First-principles data

clean Mo(110), ordered monolayer of the carboxylic acid C12H24O3 (R-COOH → RCOO* + ½ H2, R = 11-hydroxyundecyl), 3.58 molecules/nm², 1 per cell
functional: rev-vdW-DF2
remark: this kind of calculation missed its lab check; such changes were mostly too negative; a carboxylate has bent over, and binds through its carbon too
change in work function on coating: -0.79 eV

hydroxylated m-HfO$_{2}$($\bar{1}$11) with 2.3 terminal and 2.3 bridging OH groups per nm², reaction O-H* + O-Hf(MeCp)2(OMe)* → (O)2Hf(MeCp)2* + MeOH (later ligand exchange; following O-H* + Hf(MeCp)2Me(OMe) → O-Hf(MeCp)2(OMe)* + CH4; the grafted Hf is bonded to one O of the surface), surface cell area 1.31 nm²
functional: HSE06-D3(BJ)//r2SCAN+rVV10
remark: not checked against measurements; other bonds change too
reaction energy (to the separated products): 1.91 eV
reaction energy (to the adsorbed products, before desorption): 1.34 eV
desorption energy of the gaseous product: 0.57 eV